{"compound": "Cu3Li", "space_group": "Pm-3m", "system": "+2.4% shear deformation between [110] and [001]", "method": "HSE06", "lowest optical-branch frequency at the BZ center (negative for an imaginary mode) [cm^-1]": 156.5}
{"compound": "IrFeSrP2", "space_group": "I-4m2", "method": "PBEsol", "lowest optical-branch frequency at the BZ center (negative for an imaginary mode) [cm^-1]": 99.84}
{"compound": "Ca2TeCl2", "space_group": "P-3m1", "method": "LDA", "lowest optical-branch frequency at the BZ center (negative for an imaginary mode) [cm^-1]": 116.5}
{"compound": "ZnSnSe2", "space_group": "R3m", "system": "pressurized to 1 GPa", "method": "PET-OMat-S+D3(BJ) (machine-learned potential)", "lowest optical-branch frequency at the BZ center (negative for an imaginary mode) [cm^-1]": 37.77}
{"compound": "HfZrTi2As2", "space_group": "I4mm", "system": "at 2.5 GPa", "method": "MACE-MPA-0 (machine-learned potential)", "lowest optical-branch frequency at the BZ center (negative for an imaginary mode) [cm^-1]": 101.1}
{"compound": "CdHgSSe", "space_group": "P6_3mc", "method": "PET-OMat-S (machine-learned potential)", "lowest optical-branch frequency at the BZ center (negative for an imaginary mode) [cm^-1]": 20.57}
{"compound": "ZnK2GeCl6", "space_group": "R3", "method": "PBEsol", "lowest optical-branch frequency at the BZ center (negative for an imaginary mode) [cm^-1]": 35.08}
{"compound": "Pt5S3Se5Te2", "space_group": "P3m1", "system": "pressurized to 8 GPa", "method": "r2SCAN+D3(BJ)", "lowest optical-branch frequency at the BZ center (negative for an imaginary mode) [cm^-1]": 35.14}